First-principles data

Q: What does DFT-PBEsol give for the band of the Si-O stretch of OH bonded to Si (mixed with the motion of the slab's own bonds; the higher in wavenumber of 2 such; 5 modes per cell) on α-quartz SiO2(10-10) with 7.6 vicinal silanols per nm² (1.3 nm² cell) (remark: not checked against measurements)?
A: The IR intensity per cell with the field normal to the surface is 430 km/mol.

Task: estimate the rev-vdW-DF2 result for the band of the Hf-Cl stretch of Cl bonded to Hf (mixed with the motion of the slab's own bonds; the lower in wavenumber of 2 such; one mode per cell) at the reacting site after the step N-H* + HfCl4 → N-HfCl3* + HCl on (NH2 + H)/Si(100)-(2×1) with one pair on every dimer and all pairs oriented alike along the row (lateral cell size 1.2 nm²) (remark: not checked against measurements; the product may have lower forms; less sure, as it couples to atoms that were held).
Answer: IR intensity per cell with the field normal to the surface 0.2 km/mol